Simulation summary

Within r2SCAN meta-GGA, a regular Ge-Ge bond near the interface of nitrided GeO2 on Ge(001) (0.1 Å into the amorphous GeO2 from interface 2, at a site bonded to 3 Ge + 1 O, Fermi level at the VBM of Ge) (remark: one site in one model; not converged with the cell's size; not checked against measurements) is found to have a formation energy from the neutral site as built (charge -1) of 1.60 eV.